Calculated properties

CsRb2PuBr6 (P21/c) by r2SCAN+U → volume per atom 42 Å3/atom